Simulation summary

rev-vdW-DF2 predicts that the band of the antisymmetric C-H stretch of CH3 bonded to N (the 3rd highest in wavenumber of 3 such; one mode per cell) at the reacting site before the step O-H* + (O)2Hf(NEtMe)2* → (O)3Hf(NEtMe)* + HNEtMe (earlier: Hf(NEtMe)4 binds at O-H and loses NEtMe as HNEtMe, then the grafted group loses NEtMe as HNEtMe to another O-H) on a-SiO2 surface at a coverage of 4.1 OH/nm² (1.5 nm² cell) (remark: such values missed their lab check in r2SCAN+rVV10; one small patch, and a learned potential made the glass) has a harmonic vibrational wavenumber ν̃ of 2904 cm⁻¹.
hybrid DFT (HSE06) gives In replacing Hf paired with Nb replacing Hf in monoclinic HfO2 (P21/c) (net spin 1 μB at charge -1 and 2 μB at charge -2, in a metastable form at charge -1) (remark: the pair isn't bound at some charges) an offset ΔQ of the potential energy curve minima for charge states -1 and -2 of 1.46 amu^½ Å and a maximum atomic displacement between charge states -1 and -2 of 0.11 Å.
ωB97X-D3(BJ) gives the reactant complex of the gas-phase oxidative addition Cu(hfac) + CH3OH → CuH(CH3O)(hfac) (singlet; hfac: hexafluoroacetylacetonate) a scissile O–H bond distance of 0.96 Å, an O-H Mayer bond order (bond broken by the reaction) of 0.95, a d(Cu–O) for the bond formed by the reaction of 1.98 Å, a Mayer bond order of the new Cu–O bond made by the reaction of 0.34, a d(Cu–H) for the bond formed by the reaction of 2.60 Å and a Mayer bond order of the new Cu–H bond made by the reaction of 0.00.
r2SCAN+rVV10 gives the reaction GeH4(g) + NH2* → NH(GeH3)* + H2(g) (exchange with a surface group; the two bonds swap partners) at a surface Al atom on H-precovered AlN(0001), reaction site excepted (H on three top atoms in four, a neighbouring Al bears H, 1.00 nm² cell) (remark: the surface rearranged as it relaxed) a difference in zero-point energy between the transition state and the adsorbed state of -0.10 eV, a zero-point energy correction to the transition-state energy relative to the separated reactants of -0.07 eV, a zero-point correction to E_ads before reaction of 0.03 eV and a zero-point correction to ΔE_rxn, from the separated reactants to the separated products of -0.17 eV.
r2SCAN+rVV10 predicts that Pca2₁ Hf0.5Zr0.5O2 with 3.12% Ba on cation sites, compensated by vacancies on 1.56% of O sites (clamped to the polar phase's (001) plane at +3% biaxial strain, in its own lowest orientation, one quasi-random Zr16Hf15BaO63 cell) (remark: not checked against measurements) has a calculated energy gap (counting any defect levels) of 4.32 eV.
B2GP-PLYP-D3(BJ)//ωB97X-D3(BJ) predicts that gaseous Cu(OH)(iPr-amd) (name: (N,N'-diisopropylacetamidinato)(hydroxo)copper) (remark: not checked against measurements; the double hybrid and the other functionals disagree) has a vertical electron affinity EA_v of 1.66 eV and an AEA (anion rearranges) of 2.96 eV.
PBE0-D4//rev-vdW-DF2 gives solid Mo(C4H7)(C5H5)(CO)2 (C4H7 has SMILES C=C([CH2-])C) (molecular crystal, space group P21/c, 4 formula units per primitive cell, hypothetical packing copied from the Cr analogue) (remark: the same calculation in rev-vdW-DF2 missed its lab check on differences between like compounds; melting and decomposition are ignored; this method overstates metal-organics' vapor pressures, on average over tenfold) a log10 of the vapor pressure in Pa at 25 °C of 0.8, a log10 of the vapor pressure in Pa at 50 °C of 2.0, a log10 of the vapor pressure in Pa at 100 °C of 3.8, a log10 of the vapor pressure in Pa at 150 °C of 5.2 and a sublimation temperature T_sub at a vapour pressure of 1 mmHg of 327 K.
DFT (r2SCAN) predicts that a Ga atom (bonded to 4 O; 3.46 Å from the defect) at an O vacancy holding one H (charge +1; as H on metal; the missing O was bonded to 3 Ga; nearest metals Ga at 1.8 Å, Ga at 1.9 Å, Ga at 2.9 Å, Ga at 3.5 Å and Zn at 3.5 Å) in amorphous gallium zinc oxide with an atomic Ga:Zn ratio of 2:1 (remark: such values missed their lab check; a learned potential made the glass; the sign means little, as η is near 1) has a ⁷¹Ga quadrupolar coupling constant C_Q of 8.0 MHz and an asymmetry parameter of the nuclear quadrupole interaction of 1.
HSE06-D3(BJ)//r2SCAN+rVV10 gives the etch step (*Si)2Si(OH)2 + H2O(g) + H2O(g) → (*Si)Si(OH)3 + *SiH + H2O(g) (H2O breaking the Si-Si back bond, with a second H2O as the proton's relay; once the site has reacted with 1 H2O) on (2×1) Si0.5Ge0.5(100) with one hydrogen atom chemisorbed on each atom of the surface dimers (at the Si that starts bonded to O at 1.64, O at 1.65, Si at 2.36 and Si at 2.36 Å, whose 2.36 Å bond breaks, 1.22 nm² cell) (remark: its k-points omit Γ, so the gap may be too wide; one random arrangement of the alloy) a slab LUMO energy vs. vacuum after reaction, with any gas-phase product removed of -3.16 eV.
RPBE//rev-vdW-DF2 predicts that the reaction TiCl4(g) + 3 SiH3N(CH3)2(g) → TiSi(s) + 3 CH3NCH2(g) + 2 SiCl2(g) + 6 H2(g) (remark: this method missed its lab check, putting depositions too far uphill) has an E_elec(products) − E_elec(reactants) of 6.58 eV, a Δ_rG at 200 °C, p_i = 1 bar for every gas of 1.49 eV, a Δ_rG at 300 °C, p_i = 1 bar for every gas of 0.60 eV and a Δ_rG at 400 °C, p_i = 1 bar for every gas of -0.31 eV.
LAK on r2SCAN geometries predicts that ZnO (P63mc) with Ce on 2.78% of the Zn sites (1.2×10²¹ cm⁻³) (periodic array of neutral dopants, at the undoped r2SCAN lattice, site symmetry m, no spin-orbit coupling) (remark: not checked against measurements; another form is close in energy, and other methods may prefer it) has a mean energy of the minority-spin Ce f level in the conduction band (above the valence band edge) of 4.91 eV, a bottom of the minority-spin Ce f level in the conduction band (above the valence band edge) of 4.30 eV, a top of the minority-spin Ce f level in the conduction band (above the valence band edge) of 6.21 eV, a filling of the minority-spin Ce f level in the conduction band of 0.0 % and a share on Ce of the minority-spin Ce f level in the conduction band of 75 %.
hybrid DFT (HSE06) predicts that Cd on Zr's site in monoclinic ZrO2 (P21/c) (net spin 0 μB at charge 0 and 1 μB at charge -1) (remark: a lower electronic state was found; one charge is never the lowest (negative U); such values missed their lab check) has a Franck–Condon shift d_FC in charge state 0, from the geometry of charge state -1 of 2.50 eV.
DFT (r2SCAN) predicts that a Ga atom (bonded to 4 O at 1.77 to 1.90 Å) in amorphous indium gallium oxide with an atomic In:Ga ratio of 1:1 (defect-free, quenched sample 5) (remark: such values missed their lab check; a learned potential made the glass) has a ⁷¹Ga quadrupolar coupling constant C_Q of 25.3 MHz and an asymmetry parameter of the nuclear quadrupole interaction of 0.36.
optB88-vdW//rev-vdW-DF2 predicts that a SiH2I2 adsorbate on Si-terminated NbSi2(10-12) bearing 6.5 Br atoms nm⁻² (1.53 nm² cell) (remark: the same calculation in rev-vdW-DF2 missed its lab check on clean surfaces; the surface itself rearranges) has an E_ad (negative = bound) of -0.60 eV.
r2SCAN+rVV10 predicts that the originally bare (1-102) face of alpha-Al2O3 after uptake of 0.8 HF molecules per square nanometer (1.22 nm² cell) has an average Bader charge on added H atoms coordinated to 1 O of 0.66 e and a d_H-O (avg.), added H bound to 1 O of 0.987 Å.
LAK on r2SCAN geometries gives C-substituted InN (P63mc, In-site dopant fraction 2.78%, dopant density 8.9×10²⁰ cm⁻³) (periodic array of neutral dopants, at the undoped r2SCAN lattice, site symmetry m, no spin-orbit coupling) (remark: not checked against measurements) a doping-induced valence band edge shift (aligned at the host cores) of -0.028 eV, a Bloch character retained by the valence band edge of 73 %, an atom-projected weight of C at the valence band edge E_V of 0.1 %, a CBM shift upon doping, with host-core alignment of -0.136 eV, an unfolded weight at the conduction band edge E_c of 72 % and a percentage contribution of carbon to the conduction band minimum (CBM) of 0.8 %.